monoclinic Ga₂O₃, Ni at the Ga position (Ni_Ga), charge 0, spin 1/2, on the Ga site with 6 O at a mean 2.00 Å, about C1 symmetry, nucleus: Ni with 6 O at 1.89 to 2.12 Å, part of the defect and with the most spin by PBEsol on HSE06 geometries (remark: transition-metal guests' couplings missed their lab check; the orbital term is left out, and may be large) => ⁶¹Ni anisotropic hyperfine coupling (A∥ − A_iso)/2 -66.2 MHz
wurtzite GaN [P6₃mc, #186], Ni at the Ga position (Ni_Ga), charge -1, spin 1, about C1 symmetry, nucleus: Ni with 4 N at 2.01 to 2.03 Å, part of the defect and with the most spin by HSE06 (remark: transition-metal guests' couplings missed their lab check; the orbital term is left out, and may be large) => ⁶¹Ni anisotropic hyperfine coupling (A∥ − A_iso)/2 12.8 MHz
monoclinic HfO₂, Ni at the Hf position (Ni_Hf), charge -2, spin 1, about C1 symmetry, nucleus: Ni with 4 O at 1.97 to 2.20 Å, part of the defect and with the most spin by r2SCAN on HSE06 geometries (remark: transition-metal guests' couplings missed their lab check; the orbital term is left out, and may be large) => ⁶¹Ni anisotropic hyperfine coupling (A∥ − A_iso)/2 3.23 MHz
diamond cubic Si [Fd3̄m, #227], substitutional Ni dopant (Ni_Si), charge -2, spin 1, about C3v symmetry, nucleus: Ni with 4 Si at 2.25 to 2.26 Å, part of the defect and with the most spin by HSE06 (remark: transition-metal guests' couplings missed their lab check; the orbital term is left out, and may be large) => ⁶¹Ni anisotropic hyperfine coupling (A∥ − A_iso)/2 12.7 MHz
4H-SiC, Ni interstitial (Niᵢ), 4H polytype, charge +1, spin 1/2, about Cs symmetry, nucleus: Ni with 4 C at 1.90 to 2.07 Å and 6 Si at 2.22 to 2.37 Å, part of the defect and with the most spin by PBEsol on HSE06 geometries (remark: transition-metal guests' couplings missed their lab check; the orbital term is left out, and may be large) => ⁶¹Ni anisotropic hyperfine coupling (A∥ − A_iso)/2 28.4 MHz